DFT results

Within harmonic transition-state theory on r2SCAN+rVV10//rev-vdW-DF2, the reaction MoO2I2* → MoO2I* + I* on Mo(321) precovered with 16.2 B per nm² (1.11 nm² cell) (remark: the same calculation in rev-vdW-DF2 missed its lab check on clean surfaces' barriers; the search may have missed a lower arrangement of the layer; no saddle was found on the path; may be too fast, as any rise to the separated fragments isn't counted) is found to have a log10 of the reaction probability per collision from the gas (300 °C) of 0.0.